Simulation summary

crystal  case  functional  result
gaseous Si(OSiMe3)4  -  PBE0-D3(BJ)  Si-O bond distance, center to ligand 1.616 Å; partial charge on the central Si from IAO population analysis 1.80 e; Bader charge of the central Si atom 3.30 e
the third transition state in the aqueous cleavage of the Si-O bond of Si(OH)F2-OSi(OH)3 (a cluster model of SiO2) by HF2⁻ with NH4⁺  3 further explicit waters, etchant at 1 mol/L, its parts already together, associative path; at this point: H transfer  B3LYP-D4/C-PCM  Si–O(leaving group) distance 1.871 Å; imaginary frequency (absolute value) 553 cm-1
TS2 for Si–O cleavage in SiF₃-OSiF₃ (SiO₂ cluster model) by HF + H₃O⁺ in water  3 further explicit waters, etchant at 1 mol/L, its parts already together, associative path; at this point: Si-O forms  B3LYP-D4/C-PCM  Si–O(leaving group) distance 1.691 Å; imaginary frequency (absolute value) 48 cm-1; internuclear distance of the nascent Si–O bond 2.949 Å; forming bond–leaving group bond angle 73 °
the second intermediate in the aqueous cleavage of the Si-O bond of Si(OSiH3)(OH)2-OH (a cluster model of SiO2) by HF2⁻  3 further explicit waters, etchant at 1 mol/L, associative path; at this point: adduct  B3LYP-D4/C-PCM  Si–O(leaving group) distance 1.815 Å; new-bond length d(Si–F) 1.733 Å; angle between the newly formed bond and the leaving-group bond 179 °
second intermediate in the aqueous cleavage of the Si-O bond of Si(OH)3-OHf(OH)3 (a cluster model of a silicate of Hf) by OH⁻  3 further explicit waters, etchant at 1 mol/L, associative path; at this point: adduct  B3LYP-D4/C-PCM  Si–O(leaving group) distance 1.861 Å
second intermediate in the aqueous cleavage of the Si-O bond of Si(OH)2F-OSiH3 (a cluster model of SiO2) by HF with H3PO4  3 further explicit waters, etchant at 1 mol/L, its parts already together, associative path; at this point: adduct  B3LYP-D4/C-PCM  Si–O(leaving group) distance 1.919 Å
first transition state in the aqueous cleavage of the Si-O bond of Si(OH)3-OAl(OH)2(H2O) (a cluster model of a silicate of Al) by water (helped by H3PO4)  3 further explicit waters, etchant at 1 mol/L, associative path; at this point: Si-O forms  B3LYP-D4/C-PCM  Si–O(leaving group) distance 1.600 Å; imaginary frequency (absolute value) 140 cm-1; internuclear distance of the nascent Si–O bond 2.278 Å; forming bond–leaving group bond angle 82 °
the first transition state in the aqueous cleavage of the Si-O bond of Si(OH)3-OH by H2F3⁻  3 further explicit waters, etchant at 1 mol/L, associative path; at this point: Si-F forms and H transfer  B3LYP-D4/C-PCM  Si–O(leaving group) distance 1.701 Å; imaginary frequency (absolute value) 183 cm-1; internuclear distance of the nascent Si–F bond 2.198 Å; forming bond–leaving group bond angle 174 °
second transition state in the aqueous cleavage of the Si-O bond of Si(OH)3-OGe(OH)3 (a cluster model of SiGe's oxide) by HF  3 further explicit waters, etchant at 1 mol/L, associative path; at this point: H transfer  B3LYP-D4/C-PCM  Si–O(leaving group) distance 1.810 Å; imaginary frequency (absolute value) 399 cm-1
transition state 1 of the reaction in which water, aided by H₂SO₄, splits the Si–O bond of the SiO₂ cluster model Si(OH)F₂-OSiH₃ in aqueous solution  3 further explicit waters, etchant at 1 mol/L, its parts already together, associative path; at this point: Si-O forms  B3LYP-D4/C-PCM  Si–O(leaving group) distance 1.639 Å; imaginary frequency (absolute value) 154 cm-1; internuclear distance of the nascent Si–O bond 2.251 Å; forming bond–leaving group bond angle 80 °
first intermediate in the aqueous cleavage of the Si-O bond of Si(OH)F2-OSiH3 (a cluster model of SiO2) by HO2⁻ (keeping its O-O bond)  3 further explicit waters, etchant at 1 mol/L, associative path; at this point: adduct  B3LYP-D4/C-PCM  Si–O(leaving group) distance 1.682 Å
fourth intermediate in the aqueous cleavage of the Si-O bond of SiF3-OB(OH)3⁻ (a cluster model of borosilicate glass) by HF with H3O⁺  3 further explicit waters, etchant at 1 mol/L, its parts already together, associative path; at this point: adduct  B3LYP-D4/C-PCM  Si–O(leaving group) distance 1.977 Å
second transition state in the aqueous cleavage of the Si-O bond of Si(OH)3-OGa(OH)2(H2O) (a cluster model of a silicate of Ga) by H3PO4  3 further explicit waters, etchant at 1 mol/L, associative path; at this point: Si-O breaks  B3LYP-D4/C-PCM  Si–O(leaving group) distance 2.317 Å; imaginary frequency (absolute value) 138 cm-1
gaseous Si(O)H2  name: dihydridooxosilicon  ωB97X-D3(BJ)  r(Si-O) 1.515 Å; Si–H distance (center to ligand) 1.482 Å; ∠H–Si–H 112 °; H–Si–O angle 124 °
intermediate in the aqueous cleavage of the Si-O bond of SiH2(SiH3)-OH (a cluster model of silicon) by HF with H3O⁺  3 further explicit waters, etchant at 1 mol/L, its parts already together, associative path; at this point: adduct  B3LYP-D4/C-PCM  Si–O(leaving group) distance 2.307 Å; new-bond length d(Si–F) 1.707 Å; angle between the newly formed bond and the leaving-group bond 175 °
first intermediate in the aqueous cleavage of the Si-O bond of Si(OH)3-OH by HF with HCl  3 further explicit waters, etchant at 1 mol/L, its parts already together, associative path; at this point: adduct  B3LYP-D4/C-PCM  Si–O(leaving group) distance 1.681 Å; new-bond length d(Si–F) 1.731 Å; angle between the newly formed bond and the leaving-group bond 90 °